Computed values

V₃C (No. 62) by r2SCAN meta-GGA → imaginary part of the interband dielectric function at 0.5 eV 80, imaginary part of the interband dielectric function at 0.75 eV 49, imaginary part of the interband dielectric function at 1 eV 46, imaginary part of the interband dielectric function at 1.25 eV 41, imaginary part of the interband dielectric function at 1.5 eV 35, imaginary part of the interband dielectric function at 2 eV 28
Sr3Ag4Sb4 (Immm) by r2SCAN+rVV10 → imaginary part of the interband dielectric function at 0.5 eV 5.5, imaginary part of the interband dielectric function at 0.75 eV 3.7, imaginary part of the interband dielectric function at 1 eV 6.3, imaginary part of the interband dielectric function at 1.25 eV 6.8, imaginary part of the interband dielectric function at 1.5 eV 7.7, imaginary part of the interband dielectric function at 2 eV 10
Fe₆GaSi (No. 123) by r2SCAN meta-GGA → imaginary part of the interband dielectric function at 3 eV 14, imaginary part of the interband dielectric function at 5 eV 8.1
Sc2HfRh3Ge3 (Amm2) by r2SCAN meta-GGA → imaginary part of the interband dielectric function at 3 eV 18, imaginary part of the interband dielectric function at 5 eV 9.1
Pt₂Ge (No. 129) by r2SCAN meta-GGA → imaginary part of the interband dielectric function at 3 eV 13, imaginary part of the interband dielectric function at 5 eV 9.4
Pd₁₂GaSn₃ (No. 123) by r2SCAN meta-GGA → imaginary part of the interband dielectric function at 0.5 eV 27, imaginary part of the interband dielectric function at 0.75 eV 30, imaginary part of the interband dielectric function at 1 eV 33, imaginary part of the interband dielectric function at 1.25 eV 48, imaginary part of the interband dielectric function at 1.5 eV 52, imaginary part of the interband dielectric function at 2 eV 32
CaPdAs₂ (No. 63) by r2SCAN meta-GGA → imaginary part of the interband dielectric function at 0.5 eV 59, imaginary part of the interband dielectric function at 0.75 eV 43, imaginary part of the interband dielectric function at 1 eV 24, imaginary part of the interband dielectric function at 1.25 eV 15, imaginary part of the interband dielectric function at 1.5 eV 13, imaginary part of the interband dielectric function at 2 eV 9.0
Ba2PdAg3Sb4 (P-4m2) by r2SCAN+rVV10 → imaginary part of the interband dielectric function at 0.5 eV 76, imaginary part of the interband dielectric function at 0.75 eV 41, imaginary part of the interband dielectric function at 1 eV 14, imaginary part of the interband dielectric function at 1.25 eV 6.3, imaginary part of the interband dielectric function at 1.5 eV 5.4, imaginary part of the interband dielectric function at 2 eV 6.2